DFT results

Sc-substituted perovskite BaZrO3 (1 Sc_Zr + 1 H_i per 8 f.u.), min-energy config. found, stress = 0, SG Pm by r²SCAN+rVV10 (remark: not checked against measurements) -> O contribution to the valence band maximum 0.99, fractional contribution of zirconium to the conduction band edge 0.86, fractional contribution of barium to the conduction band edge 0.06, fractional contribution of oxygen to the conduction band edge 0.05
Be/W co-substituted anatase TiO2 with 1 Be and 1 W on the Ti sublattice per 16 f.u., minimum-energy configuration among those examined, symmetry P1, at zero applied stress by r²SCAN+rVV10 (remark: not checked against measurements) -> O contribution to the valence band maximum 0.97, fractional contribution of titanium to the conduction band edge 0.80, fractional contribution of tungsten to the conduction band edge 0.14, fractional contribution of oxygen to the conduction band edge 0.06
anatase-type TiO2–SnO2 superlattice with (001) stacking, periodic 5/1 stack of cation planes, vanishing stress tensor, sp. gr. I-4m2 by r²SCAN+rVV10 (remark: not checked against measurements) -> O contribution to the valence band maximum 0.97, fractional contribution of titanium to the conduction band edge 0.98
TiO2:Pb,H (rutile, 1 Pb_Ti + 2 H_i in 16 f.u.), minimum-energy configuration among those examined, symmetry P1, at zero applied stress by r²SCAN+rVV10 (remark: not checked against measurements; the rutile cell can't hold a distortion that may lower it) -> O contribution to the valence band maximum 0.44, Pb contribution to the valence band maximum 0.34, Ti contribution to the valence band maximum 0.22, fractional contribution of titanium to the conduction band edge 0.94, fractional contribution of oxygen to the conduction band edge 0.05
Hf-doped SrZrO3 perovskite (6 Hf replacing Zr per 8 f.u.), stress-free P21/m structure, one SQS configuration by r²SCAN+rVV10 (remark: not checked against measurements) -> O contribution to the valence band maximum 0.94, fractional contribution of hafnium to the conduction band edge 0.44, fractional contribution of zirconium to the conduction band edge 0.40, fractional contribution of strontium to the conduction band edge 0.09, fractional contribution of oxygen to the conduction band edge 0.07
Ba-doped SrTiO3 perovskite (4 Ba replacing Sr per 8 f.u.), one quasi-random cell, (111) film clamped to the lattice of SrRuO3, space group Cc by r²SCAN+rVV10 (remark: not checked against measurements; for one orientation of the dopants) -> O contribution to the valence band maximum 0.99, fractional contribution of titanium to the conduction band edge 0.92, fractional contribution of oxygen to the conduction band edge 0.06
Ruddlesden-Popper Sr4Ti3O10 with 2 La and 2 Na substituting for Sr per 2 formula units, lowest arrangement found, stress-free, space group Pc by r²SCAN+rVV10 (remark: not checked against measurements; the Ruddlesden-Popper cell can't hold tilts that may lower it; its symmetry isn't settled) -> O contribution to the valence band maximum 0.98, fractional contribution of titanium to the conduction band edge 0.95
Pb-doped CaTiO3 perovskite (2 Pb replacing Ca per 8 f.u.), stress-free P42mc structure, one SQS configuration by r²SCAN+rVV10 (remark: not checked against measurements) -> O contribution to the valence band maximum 0.73, Pb contribution to the valence band maximum 0.23, fractional contribution of titanium to the conduction band edge 0.95
16-formula-unit rock-salt MgO supercell with 1 Hf_Mg and 1 V_Mg, lowest-energy configuration found, relaxed to zero stress, space group I4/mmm by r²SCAN+rVV10 (remark: not checked against measurements) -> O contribution to the valence band maximum 0.97, fractional contribution of oxygen to the conduction band edge 0.44, fractional contribution of magnesium to the conduction band edge 0.41, fractional contribution of hafnium to the conduction band edge 0.15
perovskite BaZrO3 with 1 Zn for Ba in 8 formula units, stress-free, space group P1 by r²SCAN+rVV10 (remark: not checked against measurements) -> O contribution to the valence band maximum 0.99, fractional contribution of zirconium to the conduction band edge 0.80, fractional contribution of oxygen to the conduction band edge 0.09, fractional contribution of barium to the conduction band edge 0.06, fractional contribution of zinc to the conduction band edge 0.05
Hf-doped BaZrO3 perovskite (4 Hf replacing Zr per 8 f.u.), stress-free P42/mmc structure, one SQS configuration by r²SCAN+rVV10 (remark: not checked against measurements) -> O contribution to the valence band maximum 0.99, fractional contribution of zirconium to the conduction band edge 0.59, fractional contribution of hafnium to the conduction band edge 0.30, fractional contribution of barium to the conduction band edge 0.07